compound, symmetry, method, shear modulus [GPa], Young's modulus [GPa]
V4P7, No. 115, DFT (r2SCAN), 90, 225
BiZn2AlTe2, P3m1, r2SCAN+rVV10, 25, 65